Q: What does HSE06-D3(BJ)//r²SCAN+rVV10 give for the reaction O-H* + O-WF5* → (O)2WF4* + HF (later ligand exchange; following O-H* + WF6 → O-WF5* + HF; the grafted W is bonded to one O of the surface) on amorphous SiO2 with 4.1 OH per nm² (1.45 nm² cell) (remark: not checked against measurements; one patch of a glass that a learned potential made)?
A: The ΔE_rxn (separated products) is 0.78 eV, the ΔE_rxn (separated products, best site found) is 0.75 eV, the reaction energy with products still adsorbed is 0.45 eV and the energy required to desorb the gaseous product is 0.33 eV.

Task: estimate the r²SCAN+rVV10 result for the tetragonal polymorph of ZrO2 (P42/nmc) with 3.12% of its cation sites taken by Lu and 3.12% by Nb (zero external stress, random alloy modelled by one Zr30LuNbO64 SQS) (remark: not checked against measurements).
Answer: smallest pseudocubic lattice constant 5.082 Å, bpc (apc ≤ bpc ≤ cpc) 5.086 Å and maximum pseudocubic lattice parameter 5.203 Å

Task: estimate the r²SCAN-D4//ωB97X-D3(BJ) result for gaseous InCl3(thf) (name: trichloro(tetrahydrofuran)indium) (remark: not checked against measurements).
Answer: vertical IP 9.99 eV, IP_ad 9.70 eV, vertical electron affinity EA_v 0.27 eV, EA_ad (anion is a loosely bound fragment complex) 1.65 eV and negative-ion vertical detachment energy (ion made up of loosely held fragments) 3.65 eV

Q: What does r²SCAN+rVV10 with HSE06 band edges give for a platinum atom occupying an indium lattice site in cubic InP (F-43m, no. 216) (remark: such peaks were too low in GaN)?
A: The Eem (radiative h⁺ capture, initial charge -1) is 0.72 eV.

Task: estimate the ωB97M-V/SMD//B3LYP-D4 with 12 explicit outer waters result for the aqueous half-reaction [MoO2F(OH)(H2O)2] + e⁻ ⇌ [MoOF(OH)3]⁻ + H2O (remark: the method's mean absolute error on like measurements is 0.19 V).
Answer: standard reduction potential on the SHE scale -0.04 V

Q: What does r²SCAN on HSE06 geometries give for an iron atom occupying a hafnium lattice site in monoclinic HfO2 (P21/c, no. 14) (charge -2, spin 2, about C1 symmetry, nucleus: O with 2 Hf at 1.99 to 2.01 Å and 1 Fe at 2.15 Å, 2.15 Å from the atom with the most spin) (remark: in a test radical the isotropic part was over 25% off the all-electron value)?
A: The ¹⁷O A_iso is -10.8 MHz and the ¹⁷O axial hyperfine parameter b with A∥ = a + 2b is -2.34 MHz.

Task: estimate the ωB97M-V//ωB97X-D3(BJ) result for the reactant complex of the gas-phase abstraction Ni(dmap)2 + H → Ni(CH3N(CH3)CH2CH(CH2)O)(dmap) + H2 (doublet; dmap: 1-dimethylamino-2-propoxide) (remark: not checked against measurements).
Answer: enthalpy relative to the separated reactants at 298 K -77.0 kJ mol⁻¹

Q: What does harmonic transition-state theory on r²SCAN+rVV10//rev-vdW-DF2 give for the reaction IrO(EtCp)* → IrO* + (EtCp)* on Ir(111) (remark: the same calculation in rev-vdW-DF2 missed its lab check on barriers; a much lower path may exist; DFT didn't follow the whole path)?
A: The base-10 logarithm of the forward reaction rate constant in s⁻¹ at 200 °C is 1.5, the base-10 logarithm of the forward reaction rate constant in s⁻¹ at 300 °C is 3.4, the base-10 logarithm of the forward reaction rate constant in s⁻¹ at 400 °C is 4.7 and the common logarithm of the rate constant of the back reaction in s⁻¹ per site, at 300 °C and unit coverages is -2.8.